Ti4CoPt3Si4 in Pm by BEEF-vdW => DOS within ~0.4 eV of EF 0.600 states/eV per atom